surface-fluorinated rutile-type SnO2(110) with initial F densities of 4.7 nm⁻² (terminal) and 4.7 nm⁻² (bridging), after HF adsorption to 0.8 nm⁻², reaction HF(g) → HF(surface, split or whole), surface area of 1.29 nm² per cell; r2SCAN+rVV10 (remark: not checked against measurements; sensitive to the slab's thickness); mean energy of reaction for building up this coverage from zero: -0.48 eV
bixbyite In2O3 [No. 206], aluminum-on-indium substitution (Al(In)), indium site of S6 point symmetry, charge q = +2, scattering from mobile carriers omitted, [defect] = 1 × 10²⁶ m⁻³; PBEsol (partly with r2SCAN force constants) + T-matrix and Boltzmann transport (remark: the same calculation in r2SCAN missed its lab check on dopants that give free carriers; the defect's scattering is probably a little low; rough, as an atom is too loosely held to be harmonic); kL (T = 300 K, boundary scattering length 20 nm): 2.97 W/(m K); kL (T = 300 K, boundary scattering length 100 nm): 4.44 W/(m K); kL (T = 300 K, boundary scattering length 1000 nm): 7.04 W/(m K)
brookite TiO2 with 2 Al for Ti and 2 Sb for Ti in 8 formula units, most stable of the configurations tested, unstressed; r2SCAN+rVV10 (remark: this method missed its lab check; these methods wrongly put other TiO2 phases below rutile; the brookite cell's phonons weren't tested); energy relative to rutile: 93.8 meV per formula unit
tungstenite (S2W) [No. 194], ruthenium-on-tungsten substitution (Ru(W)), Δμi = 0 for all elements, relative to the elemental phases; HSE06 hybrid DFT (remark: a lower state may be missing; a hybrid suits this metal reservoir poorly; not checked against measurements); energy of formation for net charge -1 with the electron chemical potential at the VBM: 4.04 eV
Rh(CH2CHCHCH2)(ads) → Rh(CH2CHCCH2)(ads) + H(ads) on the Rh(211) surface; optB88-vdW//rev-vdW-DF2 (remark: this method puts whole depositions too far uphill); ΔE of reaction with adsorbates at infinite separation: 0.21 eV
In-Ga-Zn oxide (amorphous, 1:1:2 metal atomic ratio), Ga atom (bonded to 4 O; 3.47 Å from the defect) at an O vacancy (charge +2; the missing O was bonded to 1 In, 1 Ga and 2 Zn; nearest metals Zn at 2.4 Å, Zn at 2.4 Å, Ga at 2.6 Å, Zn at 3.3 Å and Ga at 3.4 Å); HSE06 on r2SCAN geometries (remark: such values missed their lab check; a learned potential made the glass; includes a lasting rearrangement of the glass); ⁷¹Ga quadrupole coupling C_Q (eQV_zz/h): -14.6 MHz
aq. HO2⁻ oxidation of Ge(SiH3)(OH)2-SiH3 (Ge-Si bond, cluster model for SiGe), reactants plus 2 explicit H2O, etchant conc. 1 M, multistep oxidative route; ωB97M-V/SMD//B3LYP-D4 (remark: this method missed its lab check); Gibbs energy of the third intermediate relative to the separated reactants (with the bond broken and nothing in its place, 25 °C): -16.8 kJ/mol; Gibbs energy of the fourth transition state relative to the separated reactants (Ge-O forms and O-O breaks, 25 °C): 27.5 kJ/mol; free energy of the product complex with respect to the isolated reactants at 25 °C: -457.4 kJ mol⁻¹
vacuum-separated HfO2 (011) slab containing 8 cation planes and constructed from the non-centrosymmetric orthorhombic structure (space group Pca2_1), polar axis [001], F-substituted surfaces, 3 O per 37 Å² on each face exchanged for 2 F apiece; r2SCAN+rVV10 (remark: not checked against measurements); CN_eff (cation layer 7 from the polarization's positive face): 7.3; CN_eff (cation layer 8 from the polarization's positive face): 5.8
4H-SiC (P63mc) with a substitutional Sb concentration of 1.3×10²¹/cm³ (2.78% of Si lattice sites), uncharged dopants in a regular array, each on a quasi-cubic site next to 4 carbon atoms, r2SCAN lattice as before doping, 3m symmetry at the dopant, SOC ignored; TASK on r2SCAN geometries (remark: the same calculation in HSE06 missed its lab check; another form is close in energy, and other methods may prefer it); εF − εv: 3.302 eV; electron effective mass from the plasma frequency: 0.425 m_0; Drude plasma frequency: 2.09 eV
the reaction Si2Cl6* → SiCl2SiCl3* + Cl* on Ni/Si-terminated NiSi(111) precovered with 2.6 Si per nm², 1.16 nm² cell; rev-vdW-DF2 (remark: this method missed its lab check on clean surfaces' barriers; it binds differently on the clean surface); change in transition-state energy from the clean surface, with both energies relative to the gas: -0.01 eV
HF-assisted hydrolysis of the Si–N bond in the silicon nitride cluster model Si(NH2)2(OH)-NHSiH3 in aqueous solution, explicit solvation by 3 further H2O, 1 mol dm⁻³ etchant, by an associative mechanism; r2SCAN-D4/SMD//B3LYP-D4 (remark: this method missed its lab check; the change with temperature is unreliable; probably overstates the barrier, as another protonated group would leave first; ωB97M-V's Si-N barriers are far below those from measured etch rates); per-bond log10 TST rate (rate in s⁻¹) for 1 M etchant at T = 80 °C: 5.7
Mo [Im-3m], (001) top surface, current in that plane and perpendicular to [100], single crystal with fully diffuse surfaces; r2SCAN + a Boltzmann size-effect model; ρ_film (5 nm, 295 K): 12.2 μΩ-cm; ρ_film (10 nm, 295 K): 8.94 μΩ-cm; ρ_film (20 nm, 295 K): 7.09 μΩ-cm
RhAl [Pm-3m], Ru on Al's site; r2SCAN meta-GGA (remark: it's magnetic in only some functionals); point-defect relaxation volume from a 216-site supercell calculation: 4.8 Å3; separation between the defect atom and its nearest Rh neighbour: 2.63 Å; Q_Bader(Ru), defect atom: 0.11 e; on-site magnetic moment of the Ru point defect, component along the net moment of the supercell: 1.98 μ_B
the Ni vacancy on Ni/Si-terminated δ-Ni2Si(101), ideal cut, lowest-energy termination; r2SCAN meta-GGA (remark: this method missed its lab check on pure metals' adatoms); diffusion barrier Em along [010]: 0.89 eV; diffusion activation energy Q = E_f + Em along [010], stoichiometric crystal at 300 °C: 1.23 eV; migration barrier across [010]: 1.70 eV; diffusion activation energy Q = E_f + Em across [010], stoichiometric crystal at 300 °C: 2.05 eV
Ru(0001)-(2×2) with 0.25 ML of O in hcp sites, C atom (in C7H9Ru; bonded to 3 H and C) of the adsorbed product of the step Ru(EtCp)2 → Ru(EtCp)* + EtCp*, 0.99 nm⁻² coverage; r2SCAN ΔSCF on r2SCAN+rVV10 geometries (remark: not checked against measurements; the product may have lower forms); core-level C 1s binding-energy shift (relative to C bonded to 3 H and C in gaseous Ru(EtCp)2, after adding the adsorbate-free surface's work function): -0.13 eV; initial-state part of the C 1s shift (relative to C bonded to 3 H and C in gaseous Ru(EtCp)2, after adding the adsorbate-free surface's work function): 1.61 eV; final-state (screening) part of the C 1s shift (relative to C bonded to 3 H and C in gaseous Ru(EtCp)2, after adding the adsorbate-free surface's work function): -1.74 eV
wurtzite Al0.67Sc0.33N co-doped with Zn (8.33% of cation sites) and Hf (8.33% of cation sites), 0 GPa, Al24Sc16Hf4Zn4N48 quasirandom supercell, single configuration; r2SCAN meta-GGA (remark: the same calculation in r2SCAN+rVV10 missed its lab check); ε∞ perpendicular to c: 5.34; out-of-plane optical dielectric constant (parallel to c): 5.68
β-Si3N4(0001) surface with OH and NH densities of 6.0 and 6.0 nm⁻², respectively, MoCl5 adsorbed on a full inhibitor layer of (dimethylamino)trimethylsilane (bound by SiMe3(NMe2) + H* → SiC3H9* + C2H7N; 2.0 per nm²), A = 1.50 nm² per cell; HSE06-D3(BJ)//r2SCAN+rVV10 (remark: not checked against measurements; the slab has a lower form); adsorption energy for molecular (undissociated) adsorption, negative if favorable: -0.58 eV
2H-WSe2 [P63/mmc], Ca on W's site; DD-RSH-CAM (remark: a further charge may be stable); most positive stable charge state: 0.00 e
gaseous CHCCCH, 10 Pa mixed with 100 Pa of N2; unimolecular rate theory on CCSD(T)//PBE0-D3(BJ) (remark: the same calculation in ωB97M-V missed its lab check on main-group rates; faster routes may be missing; a large T1 diagnostic; the program warned about an electronic state); log10 of the upper limit to the total single-step unimolecular decomposition rate in s⁻¹ at 100 °C: -60.2; log10 of the upper limit to the total single-step unimolecular decomposition rate in s⁻¹ at 200 °C: -43.8; log10 of the upper limit to the total single-step unimolecular decomposition rate in s⁻¹ at 300 °C: -33.1; log10 of the upper limit to the total single-step unimolecular decomposition rate in s⁻¹ at 400 °C: -25.6
3C-SiC [F-43m], Pb on Si's site, neutral; HSE06 (partly with r2SCAN force constants) + T-matrix and Boltzmann transport (remark: the same calculation in r2SCAN missed its lab check; rough, as it's largely extrapolated to long waves; from a small supercell, whose images affect the defect strongly); phononic thermal conductivity at 300 K with 1 × 10²¹ defects per cubic centimetre: 46.8 W/(m K)
CN/NiAl(110), Al/Ni-terminated surface, in-plane cell area 0.94 nm²; optB88-vdW//rev-vdW-DF2 (remark: not checked against measurements; may be far too high, as forms that rebuild the surface were set aside); coverage-dependent average formation energy per adsorbate, θ = 12.8 nm⁻², relative to CH4, NH3 and H2 in the gas phase: 3.16 eV
amorphous SiO2 with 4.1 F per nm², etch step (*O)2SiF2 + Cl(g) → (*O)SiClF2 + *O• (Cl• breaking the Si-O back bond, from the Si side; once the site has reacted with 1 HF), at a site where one Si atom starts bonded to F at 1.56, F at 1.57, O at 1.60, O at 1.60 Å, 1.45 nm² cell; rev-vdW-DF2//r2SCAN+rVV10 (remark: r2SCAN+rVV10 missed its lab check on barriers; one patch of a glass that a learned potential made; one site of one small amorphous model; semilocal DFT tends to lower or remove radicals' barriers; the surface is metastable, as it has a lower form; without the halogen atom's spin-orbit coupling); ΔETS (relative to the separated reactants): 0.85 eV
sublimation 2 Sn(Me)3(OH)(s) → Sn2C6H20O2(g), chain structure, space group P21, an ordered model of a disordered crystal; rev-vdW-DF2 (remark: this method missed its lab check on differences between like compounds; this functional's sublimation energies depend on the pseudopotentials); vibrationless sublimation energy Δ_subE at 0 K: 157.3 kJ mol⁻¹; ΔH_subl at T = 298 K: 149.3 kJ mol⁻¹
amorphous In-Ga oxide (In:Ga = 3:1), In atom (bonded to 6 O; 3.88 Å from the defect) at an O vacancy (charge 0; the missing O was bonded to 1 In and 2 Ga; nearest metals Ga at 2.0 Å, In at 2.0 Å, Ga at 2.7 Å, Ga at 3.2 Å and In at 3.5 Å); r2SCAN meta-GGA (remark: such values missed their lab check, which had only other elements; a learned potential made the glass; the sign means little, as η is near 1); ¹¹⁵In NQCC (C_Q): -183 MHz; asymmetry parameter η of the electric field gradient tensor: 0.90